Computed values

[DFT-r2SCAN] In2Ga4PSb5 in No. 8: cell volume per atom = 29 A^3/atom
[MACE-MPA-0+D3(BJ) (machine-learned potential)] Li9NO3 in Pm-3m: cell volume per atom = 8 A^3/atom